First-principles data

VRh₂Ga (I4/mmm), silver at the rhodium position (Ag_{Rh}), 1 of 16 replaced; r2SCAN; lattice parameter a 3.957 Å; c 6.994 Å; average distance from the dopant site to its 12 nearest neighbors 2.732 Å; relative variation of the volume per atom 0.846 %
Ag₂RhBr₆ (P-31m), neutral bromine vacancy (VBr), 27 atoms per supercell, pure elements as reference; SevenNet-l3i5 (machine-learned potential) (remark: doubtful: it includes the strain energy of another functional's geometry); defect formation energy 0.88 eV